DFT results

kesterite ZnCu2SiS4 in I-4, No. 82
functional: HSE06 hybrid DFT
net magnetic moment μ: 0.0 μ_B/atom

Zr2ReNi in Fm-3m
functional: r2SCAN meta-GGA
maximum atomic magnetic moment μ_max: 0.57 μB
μ_0M_s: 0.00 T
magnitude of the spin polarisation P at the Fermi energy: 0.0 %
energy by which FM order is favored over the best competing order: -29.2 meV per magnetic atom

cubic AlLa3 in Pm-3m, No. 221
functional: r2SCAN meta-GGA
density: 5.95 g/cm³
E_compound − E_competing phases: 39 meV per atom
cohesive energy Ec: 4.07 eV atom⁻¹
density of states at the Fermi level: 1.45 per eV per atom
measured: density = 5.576 g/cm³ (cubic, X-ray density)

Rb2Au3Te3 in P-62m
functional: r2SCAN+rVV10
cell volume per atom: 37 Å^3/atom